Calculations on Ge₅SSe₃Te (R3m, no. 160) with PET-OMAD-S (machine-learned potential) yield a Hill-averaged shear modulus GH of 24.88 GPa, a modulus of elasticity (Hill average) of 62.86 GPa, an elastic stiffness constant C11 of 97.67 GPa, an elastic stiffness constant C12 of 29.68 GPa, an elastic stiffness constant C13 of 32.73 GPa and an elastic stiffness constant C33 of 43.65 GPa.
With DFT-PBEsol, we obtain for BaCdSnO4 (Pmc21) a Hill-averaged shear modulus GH of 40.64 GPa, a modulus of elasticity (Hill average) of 104.7 GPa, a highest zone-center phonon frequency of the computed cell of 562.2 cm-1, a mixing energy relative to Ba₂SnO₄ and Cd₂SnO₄ in the Pbam structure of 19.07 meV atom⁻¹, a Hill-averaged Poisson ratio of 0.288 and a longitudinal sound speed in the polycrystalline material of 4.495 km s⁻¹.
With PET-OMat-S (machine-learned potential), we obtain for SbTe₂Y₃ (P-3m1, no. 164) a Hill-averaged shear modulus GH of 25.10 GPa, a modulus of elasticity (Hill average) of 66.09 GPa, an elastic stiffness constant C11 of 94.53 GPa, an elastic stiffness constant C12 of 35.53 GPa, an elastic stiffness constant C13 of 51.37 GPa and an elastic stiffness constant C33 of 74.78 GPa.
Calculations on Hf2Nb2CN3 (P-3m1) with SevenNet-0 (machine-learned potential) yield a Hill-averaged shear modulus GH of 97.72 GPa, a modulus of elasticity (Hill average) of 264.7 GPa, an elastic stiffness constant C11 of 425.6 GPa, an elastic stiffness constant C12 of 255.2 GPa, an elastic stiffness constant C13 of 227.6 GPa and an elastic stiffness constant C33 of 458.3 GPa.
Calculations on Ti4AuAg (Cmmm) with EAM (force field) (remark: doubtful: it relaxed to a cell whose proportions differ from the given one's by over 8%) yield a Hill-averaged shear modulus GH of 29.22 GPa, a modulus of elasticity (Hill average) of 80.17 GPa, a Hill-averaged Poisson ratio of 0.372, a longitudinal sound speed in the polycrystalline material of 4.322 km s⁻¹, a S-wave velocity of the polycrystalline material of 1.952 km s⁻¹ and a θD^el of 250.4 K.
Calculations on ZnGa2GeO6 (P-3m1) with PET-MAD-S 1.6+D3(BJ) (machine-learned potential) yield a Hill-averaged shear modulus GH of 48.59 GPa, a modulus of elasticity (Hill average) of 123.1 GPa, an elastic stiffness constant C11 of 283.7 GPa, an elastic stiffness constant C12 of 128.9 GPa, an elastic stiffness constant C13 of 32.47 GPa and an elastic stiffness constant C33 of 68.33 GPa.
With MACE-MPA-0+D3(BJ) (machine-learned potential), we obtain for La₄S₃Se₃ (Pmc2₁, no. 26) a Hill-averaged shear modulus GH of 31.61 GPa, a modulus of elasticity (Hill average) of 81.83 GPa, a highest zone-center phonon frequency of the computed cell of 267.4 cm-1, a mixing energy relative to La₂S₃ and La₂Se₃ in the Pnma structure of 11.88 meV atom⁻¹, a Hill-averaged Poisson ratio of 0.294 and a longitudinal sound speed in the polycrystalline material of 4.357 km s⁻¹.
With DFT-PBEsol, we obtain for LiAlC2O6 (R-3) a Hill-averaged shear modulus GH of 54.65 GPa, a modulus of elasticity (Hill average) of 134.7 GPa, an elastic stiffness constant C11 of 258.5 GPa, an elastic stiffness constant C12 of 43.58 GPa and an elastic stiffness constant C13 of 21.19 GPa.